First-principles data

Task: estimate the r²SCAN result for tetragonal RhNb2Ta3 [P4/mmm] (+1.5% (001) biaxial strain).
Answer: out-of-plane strain normal to (001) -1.480 %

Task: estimate the GGA-PBEsol result for Fe2WCSn [P4/mmm] (+1% biaxial strain in the (001) plane).
Answer: out-of-plane strain normal to (001) -0.363 %

Task: estimate the GGA-PBEsol result for CrPd3 [I4/mmm] (-2.4% biaxial strain in the (001) plane).
Answer: out-of-plane strain normal to (001) 2.849 %

Task: estimate the GGA-PBEsol result for tetragonal CuRu9Fe2 [P4/mmm] (+1.5% (001) biaxial strain).
Answer: out-of-plane strain normal to (001) -1.434 %

Q: What does r²SCAN give for tetragonal Bi4Sr4K2RbCs [I4mm] (-1.6% (001) biaxial strain)?
A: The out-of-plane strain normal to (001) is 1.415 %.

Task: estimate the r²SCAN result for γ''-Ni3Nb (-0.75% (001) biaxial strain).
Answer: out-of-plane strain normal to (001) 0.787 %

Q: What does r²SCAN give for tetragonal Al5Sc4Mg [P4/mmm] (+1.5% (001) biaxial strain)?
A: The out-of-plane strain normal to (001) is -2.274 %.

Task: estimate the r²SCAN result for Sc2Pd3Ag [P4mm] (+1% biaxial strain in the (001) plane).
Answer: out-of-plane strain normal to (001) -1.055 %

Q: What does r²SCAN give for tetragonal Ga5IrZr [P4/mmm] (+2% (001) biaxial strain)?
A: The out-of-plane strain normal to (001) is -1.693 %.

Q: What does r²SCAN give for ZrTiZnGa [I-4m2] (-3.6% biaxial strain in the (001) plane)?
A: The out-of-plane strain normal to (001) is 4.481 %.

Q: What does HSE give for tetragonal AuSr2LiO4 [P4/mmm] (+1% (001) biaxial strain)?
A: The out-of-plane strain normal to (001) is -0.350 %.

Q: What does r²SCAN give for tetragonal Ga2Hf3 [P4/mbm] (+2% (001) biaxial strain)?
A: The out-of-plane strain normal to (001) is -3.572 %.